Calculated properties

β-Si3N4(0001) with 6.0 NH2 and 6.0 NH per nm², reaction N-H* + SiHMe(OEt)2 → N-SiHMe(OEt)* + EtOH (first ligand exchange), 1.50 nm² cell / HSE06-D3(BJ)//r²SCAN+rVV10 with a ωB97M-V cluster correction (remark: not checked against measurements) / initial-state adsorption energy ΔE_ads (negative if energetically favourable): -0.74 eV / energy of the separated products relative to the separated reactants: -0.03 eV / reaction energy ΔE from non-interacting reactants to adsorbed products, desorption not included: -0.18 eV / desorption energy of the gaseous byproduct: 0.16 eV
Cl-terminated Ge(100)-(2×1) (one Cl per dimer atom), one impact of a neutral 50 eV Ar atom, perpendicular incidence, impact site 0.1 Å from the centre of the largest hollow among the top atoms, path missing Ge (2.6 Å below the top) by 0.09 Å and Ge (4.0 Å below the top) by 1.91 Å, slab temperature 0 K, depth origin at the host's highest atom, increasing downward / r²SCAN molecular dynamics (remark: one trajectory, not a mean) / projectile kinetic energy Ek at time 0.8 fs: 50.03 eV / projectile kinetic energy Ek at time 5 fs: 49.96 eV / projectile kinetic energy Ek at time 9.2 fs: 49.64 eV / projectile kinetic energy Ek at time 13.4 fs: 49.11 eV / projectile kinetic energy Ek at time 17.6 fs: 48.90 eV / projectile kinetic energy Ek at time 21.9 fs: 49.18 eV